Fe2Ir (C2/m), (100) surface plane, 12.5 Å thick film by PBEsol → density of states N(E) averaged over approximately EF ± 0.2 eV 1.176 states/eV per atom, degree of spin polarisation around EF 1.75 %, largest single-site spin moment (m_max) 2.833 μ_B